DFT results

When C substituting for N (next to 1 In and 3 Sc) in ScInN2 [Pmn21] (1 in 16) is calculated with r2SCAN+D3(BJ)-ATM (remark: doubtful: it includes the strain energy of another functional's geometry), the substitution energy is 4.20 eV.
When a substitutional silicon impurity at the aluminum site (4-fold site) in Al3C3Sc [No. 194] (1 out of 18) is calculated with PET-OMat-S (machine-learned potential), the substitution energy is 0.41 eV.
We ran r²SCAN on a substitutional aluminum impurity at the tin site (next to 3 S and 3 Se) in ordered SnS1.25Se0.75 [No. 160] (1 out of 8) and found that its substitution energy is -0.60 eV.
We ran optB88-vdW on a substitutional niobium impurity at the titanium site (site 3 of 3) in ordered Zr0.25Ti0.75O2 [No. 6] (1 out of 6) (remark: doubtful: it includes the strain energy of another functional's geometry) and found that its substitution energy is 1.69 eV.
When a substitutional selenium impurity at the arsenic site in AsGa3Sb2 [No. 119] (1 out of 5) is calculated with PET-OMat-S (machine-learned potential), the substitution energy is -0.18 eV.
When In substituting for Sn in cubic BaSnO3 [Pm-3m] (1 in 8) is calculated with GGA-PBEsol, the substitution energy is 2.07 eV.
We ran PET-OMAD-S+D3(BJ) (machine-learned potential) on a substitutional carbon impurity at the arsenic site (site 2 of 4) in Al2As4Ga3Sb [No. 8] (1 out of 12) and found that its substitution energy is 2.07 eV.
When O substituting for N (site 2 of 2) in Ta5NbN3 [Cm] (1 in 9) is calculated with SevenNet-l3i5 (machine-learned potential), the substitution energy is 0.16 eV.
When a substitutional tin impurity at the indium site in zinc blende indium antimonide (1 out of 16) is calculated with PBE+D3(BJ) (remark: doubtful: it includes the strain energy of another functional's geometry), the substitution energy is 0.42 eV.
We ran GGA-PBE on a substitutional hafnium impurity at the vanadium site (site 3 of 3) in Bi3N8V3 [No. 6] (1 out of 6) (remark: doubtful) and found that its substitution energy is -0.44 eV.
We ran PET-OMAD-S (machine-learned potential) on a substitutional tin impurity at the aluminum site in CsCl-type AlIr (1 out of 16) and found that its substitution energy is 2.58 eV.
We ran GGA-PBEsol on a substitutional sulfur impurity at the arsenic site (site 1 of 5) in As5In6Sb [No. 156] (1 out of 15) and found that its substitution energy is -0.24 eV.